formula, space group, method, volume [Å³/atom]
BaZn2F7 (barium zinc fluoride), No. 65, r2SCAN, 13
Cd2PtBr8 (cadmium platinum bromide), No. 12, r2SCAN+rVV10, 30
ScHf5Fe4 intermetallic, No. 123, r2SCAN, 17
NiTeS, No. 31, r2SCAN, 19
Y3Fe8Co, R-3m, r2SCAN, 16
KMgUCl6 (potassium magnesium uranium chloride), No. 163, r2SCAN+U, 31
Rb5Au4 intermetallic, No. 14, r2SCAN, 39
C20H24Br2N8O6S2, No. 2, r2SCAN+rVV10, 10
YPd6Sn4 intermetallic, No. 187, r2SCAN, 19
Nb3MnB7 (niobium manganese boride), No. 63, r2SCAN, 9
In2WO6 (indium tungsten oxide), No. 19, r2SCAN, 12
Cu5Au4Zn intermetallic, No. 12, r2SCAN, 14
C2H5N3S2, No. 4, r2SCAN+rVV10, 11
ordered Ba0.5Ca0.5RuO4, No. 148, r2SCAN, 15
Y2RhGe (yttrium rhodium germanide), No. 11, r2SCAN, 22
RuPdPt6 intermetallic, No. 123, r2SCAN, 15
BaSmFe2O5 (barium samarium iron oxide), No. 123, r2SCAN+U, 13
MgTi3V5O16 (magnesium titanium vanadium oxide), No. 1, r2SCAN+U, 11
BaNi3(CO3)4, No. 155, r2SCAN+U, 11
Y3ScS6 (yttrium scandium sulfide), No. 11, r2SCAN, 22
Y6ScPd3, Cmc21, r2SCAN, 27
Rb3At2Br, No. 71, r2SCAN+rVV10, 48
Pd4Au3Bi, I4/mmm, r2SCAN, 17
Ta3Ga intermetallic, No. 82, r2SCAN, 17
CsLiZrCl6 (cesium lithium zirconium chloride), No. 163, r2SCAN+rVV10, 32
Zr6SnC, R-3, r2SCAN, 21
V2Fe3Zn2, Cmmm, r2SCAN, 13
MgZn4Ge, F-43m, r2SCAN, 16
MgMn2(PO4)2, No. 15, r2SCAN+U, 12
YMn3Si2 (yttrium manganese silicide), No. 191, r2SCAN, 16
Y6BSe3S2, No. 12, r2SCAN, 22
La2Pt6Si (lanthanum platinum silicide), No. 164, r2SCAN, 19